DFT results

TiNbB<sub>2</sub> (space group Amm2, orthorhombic); Meep, on r2SCAN; dense-line contrast of the mask: 94.7 %; mask-induced best-focus difference between two pitches: 6.4 nm
Hf<sub>3</sub>InB<sub>4</sub> (space group P-6m2, hexagonal); Meep, on r2SCAN; dense-line contrast of the mask: 96.8 %; mask-induced best-focus difference between two pitches: 5.7 nm
Re2AgB3 (space group P-3m1); Meep, on r2SCAN+rVV10; dense-line contrast of the mask: 95.9 %; mask-induced best-focus difference between two pitches: 6.0 nm
Ta<sub>2</sub>Nb<sub>8</sub>O<sub>7</sub> (space group P4/mmm, tetragonal); Meep, on r2SCAN; dense-line contrast of the mask: 93.8 %; mask-induced best-focus difference between two pitches: 8.4 nm
TaWNi2B2 (space group Pmn21); Meep, on r2SCAN; dense-line contrast of the mask: 95.2 %; mask-induced best-focus difference between two pitches: 5.9 nm
LaAsO (space group Cmcm, orthorhombic); Meep, on r2SCAN; dense-line contrast of the mask: 96.8 %; mask-induced best-focus difference between two pitches: 5.9 nm
BaReOs<sub>3</sub>Si<sub>4</sub> (space group P1, triclinic); Meep, on r2SCAN; dense-line contrast of the mask: 96.2 %; mask-induced best-focus difference between two pitches: 5.5 nm
TaIr3B4 (space group P63/m); Meep, on r2SCAN; dense-line contrast of the mask: 97.0 %; mask-induced best-focus difference between two pitches: 5.4 nm